When C on B's site next to N on B's site in h-BN in P63/mmc (at the measured lattice, charge 0, spin 1/2, about C1 symmetry, nucleus: N with 2 N at 1.40 to 1.41 Å, part of the defect and with the most spin) is calculated with r²SCAN on HSE06 geometries, the ¹⁴N nuclear quadrupole coupling constant is 4.47 MHz and the atomic spin population (Voronoi partitioning) is 0.649 electrons.
We ran r²SCAN on HSE06 geometries on a substitutional oxygen impurity at the nitrogen site paired with a substitutional carbon impurity at the nitrogen site in wurtzite AlN (charge +1, spin 1/2, about C1 symmetry, nucleus: N with 4 Al at 1.86 to 1.94 Å, 3.08 Å from the atom with the most spin) and found that its ¹⁴N nuclear quadrupole coupling constant is 0.41 MHz and its atomic spin population (Voronoi partitioning) is 0.055 electrons.
We ran r²SCAN on HSE06 geometries on Li on Ga's site next to interstitial H in wurtzite GaN in P63mc (charge +1, spin 1, about Cs symmetry, nucleus: N with 3 Ga at 1.95 to 1.99 Å and 1 Li at 2.05 Å, with the most spin, mean of 2 alike) and found that its ¹⁴N nuclear quadrupole coupling constant is 2.65 MHz and its atomic spin population (Voronoi partitioning) is 0.578 electrons.